Calculated properties

Within transition-state theory on HSE06-D3(BJ)//r²SCAN+rVV10 with a CCSD(T) cluster correction, the etch step (*Si)2(*SiF)Si• + SF4(g) → (*Si)2(*SiF)SiF + SF3(g) (the dangling bond taking F from SF4) on Si(100)-(2×1), with one F on each dimer atom (1.18 nm² cell) (remark: this method missed its lab check on barriers; semilocal DFT tends to lower or remove radicals' barriers) is found to have a log10 of the reaction rate per free site in s⁻¹ from the gas phase at 1 Torr and 25 °C of -2.6, a log10 of the reaction rate per free site in s⁻¹ from the gas phase at 1 Torr and 250 °C of -0.5 and a log10 of the reaction rate per free site in s⁻¹ from the gas phase at 1 Torr and 600 °C of 0.8. Within transition-state theory on HSE06-D3(BJ)//r²SCAN+rVV10 with a ωB97M-V cluster correction, the reaction O-B(OEt)2* + H2O → O-B(OH)(OEt)* + EtOH (co-reactant's ligand exchange; following O-H* + B(OEt)3 → O-B(OEt)2* + EtOH; the grafted B is bonded to one O of the surface) on (101) surface of α-cristobalite SiO2 with 4.9 Q³ silanols per nm² (simulation box cross-sectional area: 1.63 nm2) (remark: r2SCAN+rVV10 missed its lab check on barriers; the products lie above the transition state) is found to have a log10 of the reaction rate per free site (s⁻¹) from the gas phase at 1 Torr and 100 °C of -1.4, a log10 of the reaction rate per free site (s⁻¹) from the gas phase at 1 Torr and 200 °C of -1.0, a log10 of the reaction rate per free site (s⁻¹) from the gas phase at 1 Torr and 300 °C of -0.7, a log10 of the reaction rate per free site (s⁻¹) from the gas phase at 1 Torr and 400 °C of -0.5, a lg(k/s⁻¹) for passage over the barrier from the adsorbed state at 100 °C of 1.3 and a lg(k/s⁻¹) for passage over the barrier from the adsorbed state at 200 °C of 3.5.